[InCl<sub>3</sub>(OH)(H<sub>2</sub>O)<sub>2</sub>]− in water, singlet with an octahedral ligand arrangement
functional: B3LYP-D4/C-PCM with 12 explicit outer waters
mean bond length from In to Cl: 2.544 Å
mean bond length from In to hydroxide: 2.134 Å
mean bond length from In to water: 2.272 Å
number of hydrogen bonds donated to the outer waters: 5
number of hydrogen bonds accepted from the outer waters: 6

interstitial hydrogen in amorphous gallium zinc oxide (Ga:Zn = 5:1), averaged across sites
functional: DD-PBE0
remark: a learned potential made the glass; not checked against measurements; some of its traps are shallow in r2SCAN, and may ionise in a larger cell
energy as a hydroxyl beside two trapped electrons less that as a hydride (charge -1): -0.06 eV

(Mg, Ta)-codoped w-AlN with Mg on 25% and Ta on 12.5% of cation sites, (0001)-oriented film at -1% biaxial strain, single Al<sub>30</sub>Mg<sub>12</sub>Ta<sub>6</sub>N<sub>48</sub> special quasirandom structure
functional: PBEsol
remark: not checked against measurements
longitudinal sound speed along c at open circuit: 7.84 km/s

Cl adatom on Rh(111) precovered with 11.9 Zn atoms per nm², A = 1.01 nm²
functional: rev-vdW-DF2
remark: this method missed its lab check on clean surfaces; the surface itself rearranges; the layer rearranges into a higher form than its reference, and a lower one may exist
adsorption energy (negative if bound): -3.62 eV
change in adsorption energy from the clean surface (positive if weaker): -0.01 eV

silicon (Fd-3m), sheared along [1-10] on (111), cell otherwise free to relax
functional: RPBE
true shear stress (at 21% shear strain): 8.41 GPa
true shear stress (at 24.5% shear strain): 8.77 GPa
true shear stress (at 28% shear strain): 8.80 GPa
true shear stress (at 31.5% shear strain): 8.47 GPa

underdense amorphous InGaZnO<sub>4</sub> of density 4.75 g/cm³, O atom (bonded to 1 In, 2 Ga and 1 Zn; 3.33 Å from the defect) at interstitial H (charge -1; as H on metal; nearest metals In at 1.8 Å, Ga at 3.0 Å, Ga at 3.0 Å, In at 3.0 Å and Zn at 3.1 Å)
functional: HSE06 on r2SCAN geometries
remark: such values missed their lab check; a learned potential made the glass; usually not the lowest form at this charge
quadrupole coupling C_Q of ¹⁷O: -3.47 MHz

a-Al<sub>2</sub>O<sub>3</sub> (7.2 OH/nm²), reaction Mo(cht)(CO)3 → Mo(cht)(CO)2* + CO (Mo(cht)(CO)3 = tricarbonyl(cycloheptatriene)molybdenum) at a full inhibitor layer of ethanol (bound by EtOH + OH* → C2H5O* + H2O; 5.4 per nm²), less one molecule per cell,, lateral cell area 1.11 nm², under 10 Pa of gas
functional: transition-state theory on r2SCAN+rVV10
remark: not checked against measurements; a spectator ligand has slipped on or left its metal; from a constrained structure, not a true saddle; one patch of a glass that a learned potential made; the separated products may be too high; the slab has a lower form; with estimated vibrations
log10 of the net rate per site in s⁻¹, ignoring competing reactions (150 °C): -31.0
log10 of the net rate per site in s⁻¹, ignoring competing reactions (250 °C): -25.5
log10 of the net rate per site in s⁻¹, ignoring competing reactions (350 °C): -21.7

α-cristobalite SiO<sub>2</sub>(101) with 4.9 Q³ silanols/nm², C atom (in C3H10HfNO2; bonded to 3 H and N) of the adsorbed product of the step O-Hf(NEtMe)2(OH)* + H2O → O-Hf(NEtMe)(OH)2* + HNEtMe (earlier: Hf(NEtMe)4 binds at O-H and loses NEtMe as HNEtMe, then H2O replaces the grafted group's NEtMe with OH, releasing HNEtMe), θ = 0.61 nm⁻²
functional: r2SCAN ΔSCF on r2SCAN+rVV10 geometries
remark: not checked against measurements; the product may have lower forms
core-level C 1s binding-energy shift (relative to C bonded to 3 H and N in gaseous Hf(NEtMe)4): 0.52 eV
initial-state part of the C 1s shift (relative to C bonded to 3 H and N in gaseous Hf(NEtMe)4): 0.83 eV
final-state (screening) part of the C 1s shift (relative to C bonded to 3 H and N in gaseous Hf(NEtMe)4): -0.31 eV

MoSe<sub>2</sub>/WSe<sub>2</sub>/WSe<sub>2</sub> trilayer with AbA BaB AcA stacking (bottom to top), stacking listed bottom to top, anions in uppercase, layers strained to a common in-plane lattice constant
functional: optB86b-vdW
remark: not checked against measurements
valence band maximum relative to the vacuum above: -5.154 eV
conduction band minimum relative to the vacuum above: -4.079 eV

amorphous In-Zn-O with In:Zn = 1:5, O atom (bonded to 2 In and 2 Zn; 3.01 Å from the defect) at an O vacancy holding two H (charge 0; as two H on metals; the missing O was bonded to 3 In; nearest metals In at 2.0 Å, In at 2.3 Å, In at 2.8 Å, Zn at 3.5 Å and Zn at 3.6 Å)
functional: LAK on r2SCAN geometries
remark: such values missed their lab check; a learned potential made the glass
quadrupole coupling C_Q of ¹⁷O: 1.06 MHz

In_Hf at the 180° domain wall on (010) in polar orthorhombic Hf<sub>0.5</sub>Zr<sub>0.5</sub>O<sub>2</sub> (space group Pca2_1), Pbca-type DW (tetragonal-mode reversal, no polar-layer shift), alternating (001) cation planes, charge state -1, defect site (0, 0, 0) of the nonpolar parent, 53 Å² of DW per defect, DW migration with O crossing the cation plane
functional: HSE06 on r2SCAN+rVV10 geometries
remark: not checked against measurements
barrier for the same area of wall without the defect: 0.849 eV

L12 Al3Zr (Pm-3m), (111) top surface, current along [10-1], single crystal with fully diffuse surfaces
functional: r2SCAN + a Boltzmann size-effect model
remark: not checked against measurements; its bulk resistivity comes from a calculation that missed its lab check
thin-film resistivity at 295 K (5 nm thick): 18.2 μΩ cm
thin-film resistivity at 295 K (10 nm thick): 14.1 μΩ cm
thin-film resistivity at 295 K (20 nm thick): 11.9 μΩ cm

gaseous HfCl3(OMe), name: trichloro(methoxo)hafnium
functional: ωB97M-V//ωB97X-D3(BJ)
Hf 5d share of the extra electron's orbital in the relaxed anion: 59 %
Hf 6s share of the extra electron's orbital in the relaxed anion: 26 %
Cl 3p share of the extra electron's orbital in the relaxed anion: 6 %
share of the extra electron's orbital in the relaxed anion that lies outside the free atoms' occupied shells: 7 %
root-mean-square radius of the extra electron's orbital in the relaxed anion: 1.8 Å

clean RuAl(110) slab, N atom (bonded to 2 C and Si, and to Ru of the surface; one of 2 alike) of intact adsorbed SiH2(NMe2)2, θ = 1.00 nm⁻²
functional: r2SCAN+rVV10
remark: at best metastable, as a reacted form is lower
bond length N-C: 1.46 Å
bond length N-Si: 1.90 Å
bond length N-Ru (to the surface): 2.17 Å
height above the adsorbate-free surface's top heavy atom: 2.4 Å

the product complex of the gas-phase ligand exchange AlF3 + AlH3 → AlHF2 + AlH2F, singlet
functional: ωB97X-D3(BJ)
entropy at 298 K and 1 bar relative to the separated reactants: -145.6 J/(mol K)
F-Al distance (additional bond between the two reactants): 1.84 Å
F-Al Mayer bond order (additional bond between the two reactants): 0.56
total Hirshfeld charge on the first reactant's atoms: -0.06 e

reaction TaNI* + H* → TaN* + HI* on N-terminated ε-TaN(10-11)
functional: r2SCAN+rVV10//rev-vdW-DF2
remark: the same calculation in rev-vdW-DF2 missed its lab check; may include the slab's own magnetism; only an estimate, as no saddle converged
activation barrier from the separately adsorbed reactants: 2.68 eV

gas-phase ion-pair formation e⁻ + Cu(dmap)2 → Cu(dmap)⁻ + dmap⁺ (rearranged) + e⁻, dmap: 1-dimethylamino-2-propoxo
functional: ωB97M-V//ωB97X-D3(BJ)
remark: not checked against measurements
thermochemical threshold energy at 0 K: 8.09 eV

bare (101) surface of anatase TiO<sub>2</sub>, O atom (bonded to H and C, and to Ti of the surface) of intact adsorbed MeOH, θ = 0.86 nm⁻²
functional: r2SCAN ΔSCF on r2SCAN+rVV10 geometries
core-level O 1s binding energy (from the vacuum level of the adsorbate-free surface, calibrated to one measured line): 539.22 eV
core-level O 1s binding-energy shift (relative to the substrate's own line): 3.64 eV
initial-state part of the O 1s shift (relative to the substrate's own line): 1.41 eV
final-state (screening) part of the O 1s shift (relative to the substrate's own line): 2.23 eV

one K atom on free-standing monolayer 1T-TiS2 with one S vacancy in the upper face
functional: rev-vdW-DF2 on r2SCAN+rVV10 geometries
remark: the same calculation in r2SCAN+rVV10 missed its lab check
binding energy (at its deepest site, against the free atom, positive if bound): 3.08 eV
energy relative to the free atom (at the transition state for passing through): 1.30 eV
energy relative to an adatom on the pristine sheet (at its deepest site): 0.12 eV
energy relative to an adatom on the pristine sheet (at the transition state for passing through): 4.50 eV

CuCl(110), reaction Cu(CH3COO)* → Cu vacancy + Cu(CH3COO)(g) at a top Cu atom (originally bonded to 3 Cl), 1.60 nm² cell
functional: RPBE//r2SCAN+rVV10
remark: not checked against measurements; the whole slab distorted, so it may not be the real surface
desorption energy of the etch product: 1.59 eV

gaseous FeF2(CO)4⁺, sextet, cation of: tetracarbonyldifluoroiron
functional: ωB97X-D3(BJ)
remark: a ground state's spin is unsure
lowest Hirshfeld spin population on one carbonyl ligand: 0.05
highest Hirshfeld spin population on one carbonyl ligand: 0.07

ionizing electron–W(NH<sub>2</sub>)<sub>2</sub> collision producing W(NH<sub>2</sub>) + NH<sub>2</sub>⁺ + 2e in the gas phase
functional: PBE0-D3(BJ)//ωB97X-D3(BJ)
remark: not checked against measurements; a ground state's spin is unsure
thermochemical threshold energy at 0 K: 15.23 eV

interstitial Mo in amorphous SiBCN containing 8% H, in the +4 charge state, mean over the most stable site of each cell
functional: r²SCAN
remark: the glass is a bond-switching model; the guest binds to a flaw of the glass in some cells
Bader charge of Mo: 1.72 e
net spin moment: 1.3 μB

amorphous indium gallium zinc oxide with an atomic ratio of In:Ga:Zn = 2:1:3, Zn atom (bonded to 4 O; 3.58 Å from the defect) at interstitial H (charge +1; as a hydroxyl; nearest metals Ga at 2.4 Å, In at 2.6 Å, In at 2.7 Å, In at 2.8 Å and In at 3.1 Å)
functional: r²SCAN
remark: such values missed their lab check; a learned potential made the glass
quadrupole coupling C_Q of ⁶⁷Zn: -31.7 MHz
field-gradient asymmetry η: 0.75